Calculated properties

CaNi<sub>2</sub>O<sub>5</sub> (No. 59) | GGA-PBEsol (remark: doubtful) | lowest zone-center optical phonon frequency (negative if imaginary) 69.99 1/cm
La<sub>2</sub>Ni<sub>3</sub>Si<sub>2</sub> (No. 12), (001) face, 17.8 Å film | HSE12 (remark: doubtful: it includes the strain energy of another functional's geometry) | surface energy per unit area 1.30 J/m^2